Li4Ca3Mn2N6 in C2/m | r²SCAN with spin–orbit coupling | manganese orbital moment m_orb for the [−0.89 −0.04 1] spin direction -0.018 μ_B | manganese orbital moment m_orb for the [−0.02 1 0.09] spin direction 0.001 μ_B
Y3Co7Zn2 in R-3m, #166 | r²SCAN with spin–orbit coupling | Zn orbital moment for magnetization along the c axis 0.000 μ_B | orbital moment μL of Zn for spins parallel to the a axis -0.002 μ_B
Mg2Co3CrS8 in R-3m, #166 | r²SCAN with spin–orbit coupling | Cr orbital moment for magnetization along the c axis -0.015 μ_B | orbital moment μL of Cr for spins parallel to the a axis -0.015 μ_B
Rb2TcI2Br4 in C2/m, #12 | r²SCAN with spin–orbit coupling | technetium orbital moment m_orb for the [−0.06 0 1] spin direction 0.068 μ_B | m_orb(Tc) for M ∥ b 0.068 μ_B
V3Fe2Ga2 in R-3m, #166 | r²SCAN with spin–orbit coupling | Fe orbital moment for magnetization along the c axis 0.037 μ_B | orbital moment μL of Fe for spins parallel to the a axis 0.045 μ_B
LaMnAgSi2 in I-4m2 | r²SCAN with spin–orbit coupling | Mn orbital moment for magnetization along the c axis 0.005 μ_B | orbital moment μL of Mn for spins parallel to the a axis 0.008 μ_B
Ti3MnGa2C2 in P3m1, #156 | r²SCAN with spin–orbit coupling | Mn orbital moment for magnetization along the c axis 0.009 μ_B | orbital moment μL of Mn for spins parallel to the a axis 0.011 μ_B
MnCoRh2 in P4/mmm | r²SCAN with spin–orbit coupling | Mn orbital moment for magnetization along the c axis 0.019 μ_B | Rh orbital moment for magnetization along the c axis 0.064 μ_B | orbital moment μL of Mn for spins parallel to the a axis 0.018 μ_B | orbital moment μL of Rh for spins parallel to the a axis 0.058 μ_B
Fe6Ni5Zn in Cmmm, #65 | r²SCAN with spin–orbit coupling | Zn orbital moment for magnetization along the c axis -0.002 μ_B | orbital moment μL of Zn for spins parallel to the a axis -0.003 μ_B
CsPbVBr6 in C2, #5 | r²SCAN with spin–orbit coupling | vanadium orbital moment m_orb for the [1 0 0.03] spin direction -0.036 μ_B | m_orb(V) for M ∥ b -0.037 μ_B
Zr2V2Co15 in R-3m, #166 | r²SCAN with spin–orbit coupling | V orbital moment for magnetization along the c axis -0.020 μ_B | orbital moment μL of Zr for spins parallel to the a axis -0.023 μ_B | orbital moment μL of V for spins parallel to the a axis -0.019 μ_B
YTi3Fe8 in R3m | r²SCAN with spin–orbit coupling | orbital moment μL of Y for spins parallel to the a axis -0.005 μ_B
NbVO4 in P2/c, #13 | r²SCAN with spin–orbit coupling | vanadium orbital moment m_orb for the [1 0 0.87] spin direction -0.039 μ_B
LaFe3Si2 in P6_3/mmc, #194 | r²SCAN with spin–orbit coupling | La orbital moment for magnetization along the c axis -0.010 μ_B | Si orbital moment for magnetization along the c axis -0.002 μ_B | orbital moment μL of La for spins parallel to the a axis -0.017 μ_B | orbital moment μL of Si for spins parallel to the a axis -0.002 μ_B
MnAl2 in Cmmm, #65 | r²SCAN with spin–orbit coupling | Mn orbital moment for magnetization along the c axis 0.021 μ_B | orbital moment μL of Mn for spins parallel to the a axis 0.021 μ_B
Hf6FeSi2 in P-62m, #189 | r²SCAN with spin–orbit coupling | Fe orbital moment for magnetization along the c axis 0.041 μ_B
NbMnP in Pnma | r²SCAN with spin–orbit coupling | Mn orbital moment for magnetization along the c axis 0.033 μ_B | orbital moment μL of Mn for spins parallel to the a axis 0.031 μ_B
LaCrIrO6 in P-31c | r²SCAN with spin–orbit coupling | Ir orbital moment for magnetization along the c axis 0.012 μ_B | O orbital moment for magnetization along the c axis 0.015 μ_B | Ir orbital moment for magnetization along [1 −1 0] 0.040 μ_B | O orbital moment for magnetization along [1 −1 0] 0.012 μ_B
YCoP in P-6m2, #187 | r²SCAN with spin–orbit coupling | Co orbital moment for magnetization along the c axis 0.059 μ_B
MnNi2Au in P4/mmm, #123 | r²SCAN with spin–orbit coupling | Mn orbital moment for magnetization along the c axis 0.006 μ_B | orbital moment μL of Mn for spins parallel to the a axis 0.013 μ_B | orbital moment μL of Ni for spins parallel to the a axis 0.034 μ_B
La2AlVO6 in P21/c | r²SCAN with spin–orbit coupling | vanadium orbital moment m_orb for the [1 0 0.06] spin direction -0.035 μ_B
MoCrPt6 in P4/mmm, #123 | r²SCAN with spin–orbit coupling | Mo orbital moment for magnetization along the c axis 0.033 μ_B | Mo orbital moment for magnetization along [110] 0.029 μ_B | Cr orbital moment for magnetization along [110] 0.079 μ_B
Nb2MnSi3 in P63/mmc | r²SCAN with spin–orbit coupling | Nb orbital moment for magnetization along the c axis -0.011 μ_B | Mn orbital moment for magnetization along the c axis 0.037 μ_B | orbital moment μL of Nb for spins parallel to the a axis -0.001 μ_B | orbital moment μL of Mn for spins parallel to the a axis 0.016 μ_B
FeNi8Pt2 in C2/m, #12 | r²SCAN with spin–orbit coupling | iron orbital moment m_orb for the [0.30 0 1] spin direction 0.048 μ_B | platinum orbital moment m_orb for the [0.30 0 1] spin direction 0.086 μ_B | iron orbital moment m_orb for the [−0.88 0 1] spin direction 0.053 μ_B | platinum orbital moment m_orb for the [−0.88 0 1] spin direction 0.095 μ_B
CrMnPd14 in P4/mmm, #123 | r²SCAN with spin–orbit coupling | Cr orbital moment for magnetization along the c axis 0.028 μ_B | Mn orbital moment for magnetization along the c axis 0.015 μ_B | Cr orbital moment for magnetization along [110] 0.030 μ_B | Mn orbital moment for magnetization along [110] 0.016 μ_B
FeCo7Rh2 in P-1, #2 | r²SCAN with spin–orbit coupling | iron orbital moment m_orb for the [0.88 1 0.43] spin direction 0.059 μ_B | rhodium orbital moment m_orb for the [0.88 1 0.43] spin direction 0.056 μ_B | iron orbital moment m_orb for the [1 −0.88 0.55] spin direction 0.061 μ_B | rhodium orbital moment m_orb for the [1 −0.88 0.55] spin direction 0.055 μ_B
MgFe2Pd8 in C2/m, #12 | r²SCAN with spin–orbit coupling | m_orb(Fe) for M ∥ b 0.055 μ_B | iron orbital moment m_orb for the [0.48 0 1] spin direction 0.061 μ_B
zeta phase FeZn13 | r²SCAN with spin–orbit coupling | m_orb(Fe) for M ∥ b 0.050 μ_B | iron orbital moment m_orb for the [−0.22 0 1] spin direction 0.054 μ_B
CoPd9Pt2 in P4/mmm | r²SCAN with spin–orbit coupling | Pt orbital moment for magnetization along the c axis 0.138 μ_B | orbital moment μL of Pt for spins parallel to the a axis 0.176 μ_B
Rh2CrGa in P4/mmm, #123 | r²SCAN with spin–orbit coupling | Cr orbital moment for magnetization along the c axis 0.005 μ_B | orbital moment μL of Cr for spins parallel to the a axis 0.006 μ_B
LaV4Fe8 in I4/mmm, #139 | r²SCAN with spin–orbit coupling | La orbital moment for magnetization along the c axis -0.014 μ_B | orbital moment μL of La for spins parallel to the a axis -0.006 μ_B
Ni9Pt2Sb in P4/mmm, #123 | r²SCAN with spin–orbit coupling | orbital moment μL of Pt for spins parallel to the a axis 0.098 μ_B